With r2SCAN, we obtain for Sc2W7 in I4/mmm a volume of 17.5 Å³/atom.
With r2SCAN, we obtain for Y2AlCr2F15 in R-3 a volume of 13.7 Å³/atom.
With r2SCAN, we obtain for Sc6Ni2Pd5Al16 in I4/mmm a volume of 16.1 Å³/atom.
With r2SCAN, we obtain for W26C27H in Amm2 (no spin) a volume of 10.4 Å³/atom.